Simulation summary

| compound | symmetry | theory | remark | result | expt. |
|---|---|---|---|---|---|
| WTeS | P-3m1 | r2SCAN+rVV10 | - | density 8.63 g/cm³; energy above competing phases 107 meV/atom; cohesive energy 5.07 eV/atom | - |
| Cd2 P3 Sb1 Sn2 | C2, monoclinic | r2SCAN+rVV10 | - | magnetic moment 0.0 μB per atom | - |
| CoB | Pnma | r2SCAN | - | magnetic moment 0.0 μB per atom | - |
| Ti4CO5 | C2/m | PBEsol | - | formation energy -2.6 eV per atom | - |
| titanium tungsten carbide (Ti4WC5) | R-3m, rhombohedral | r2SCAN | - | volume 10 Å³ per atom | - |
| Au-Cd compound AuCd3 | Pm-3m, cubic | r2SCAN | - | shear modulus 8 GPa; Young's modulus 23 GPa | - |
| NdZnIn | P63/mmc | r2SCAN | 4f levels left out | theoretical band gap 0.0 eV | - |
| SiTe | Cmc21 | AMSET without the carriers' screening of phonons (r2SCAN's bands fitted to HSE06's, with spin-orbit coupling) | - | Seebeck coefficient with 10¹⁹ holes per cm³ at 600 K by AMSET 498 μV/K; rate at which polar phonons scatter holes in the pure crystal at 600 K 79.4 per ps; share of polar phonons in the pure crystal's scattering of holes at 600 K 79 %; conductivity with 10¹⁹ holes per cm³ at 600 K by AMSET 30 S/cm | - |
| silver copper aluminum sulfide (AgCuAl2S4) | I-42m, tetragonal | r2SCAN | - | lattice thermal conductivity in its best direction at 300 K by the Boltzmann equation in r2SCAN 4.06 W/(m K) | - |
| Y2ZrO5 | Cmcm | r2SCAN | - | volume 16 Å³ per atom | - |
| LiNbO3-type zinc metatitanate | - | vdW-DF3-opt2 | - | formation energy -2.6 eV per atom | ZnTiO3 (R-3): formation enthalpy -309.1 kcal/mol (298 K) |
| CeOs4B4 | P42/n | r2SCAN | - | free path beyond which half of the heat is carried at 300 K by the Boltzmann equation in r2SCAN 67.7 nm; share of the heat-carrying phonons' scattering that is by four-phonon collisions at 300 K by the Boltzmann equation in r2SCAN 3.9 %; rise in the lattice thermal conductivity in r2SCAN at 300 K with one isotope of each element 2.5 % | - |